Calculated properties

Q: What does scalar-relativistic LDA give for an isolated neutral Se–Pd atom pair (lowest electronic state found, spin-unrestricted) (remark: unlike r2SCAN's)?
A: The net unpaired electron count at an internuclear distance of 0.3 Å is 2, the net unpaired electron count at an internuclear distance of 0.4 Å is 0.00 and the net unpaired electron count at an internuclear distance of 1 Å is 0.00.

Task: estimate the scalar-relativistic MP2 result for an isolated neutral Fe–Hg atom pair (lowest electronic state found, spin-unrestricted) (remark: less sure, as one determinant describes the pair poorly; unlike r2SCAN's).
Answer: net unpaired electron count at an internuclear distance of 1.6 Å 2